Calculated properties

cubic GaZnTi6 (Pm-3), (001) in-plane biaxial strain of +1.5% | r2SCAN | volume 16.4 Å³ per atom
rhombohedral Hg3MgS4 (R3m), (11-20) in-plane biaxial strain of +4.5% | LDA | strain-induced change in total energy 23.95 meV/atom | average of the two in-plane principal stresses (tension taken as positive) 3.683 GPa
monoclinic Cu2Ag2Ni3 (C2/m) | HSE06 (remark: doubtful: it relaxed to a cell whose proportions differ from the given one's by over 8%) | volume 13.8 Å³ per atom
CdAg3 (Pm-3m) | r2SCAN | elastic stiffness constant C44 43.21 GPa | Poisson's ratio (Hill) 0.369 | longitudinal acoustic velocity (polycrystalline average) 3.630 km s⁻¹ | polycrystalline shear wave velocity 1.652 km s⁻¹ | Debye temperature from elastic wave velocities 211.6 K
CoAl2SO8 (Cmmm) | HSE06 | calculated E_gap 1.76 eV
triclinic manganese(II) hexafluorotitanate (P-1), (010) in-plane biaxial strain of -2% | HSE12s | highest spin moment of any atom 4.458 Bohr magnetons
orthorhombic VZr2HfS8 (C222) | PBEsol | magnetization M 0.08 Bohr magnetons per atom
spinel nickel orthogermanate, at 7.5 GPa | HSE06 | magnetization M 0.57 Bohr magnetons per atom
monoclinic Cd2Sn2SeTe3 (C2/m), cell parameters taken from Sn2Ge2SeTe3 | PBEsol | nearest-neighbor distance averaged over all atoms 2.960 Å | average Cd-site bond length (6 nearest neighbors) 3.004 Å
CoPtCu5 (Cm), +2% biaxial strain in the (001) plane | r2SCAN | magnetization M 0.28 Bohr magnetons per atom
cubic CuPd2Ge (Fm-3m), cell parameters taken from Pd2CuSn | PBEsol | density of states within about 0.2 eV of the Fermi energy 0.575 states/eV per atom | average band velocity magnitude at E_F 6.006 10⁵ m/s
rhombohedral BiInK2I6 (R3) | MACE-MPA-0 (machine-learned potential) (remark: without LO-TO splitting) | highest optical phonon frequency at Γ 102 cm^-1